We ran r2SCAN on SnZnO$_2$ (space group P4mm, #99) and found that its hole mass (harmonic mean over directions) is 1.246 m_e.
We ran PBE on TiZrBa$_2$O$_6$ (space group P4/mmm, #123) (-3% biaxial strain in the (001) plane) and found that its hole mass (harmonic mean over directions) is 1.133 m_e.
When ZnHgMgTe$_3$ (space group Imm2, #44) (+2% uniaxial strain along [010], other dimensions held) is calculated with PBEsol+U, the hole mass (harmonic mean over directions) is 0.162 m_e.
We ran PBEsol on WSn$_2$SiO$_8$ (space group R3m, #160) and found that its hole mass (harmonic mean over directions) is 3.193 m_e.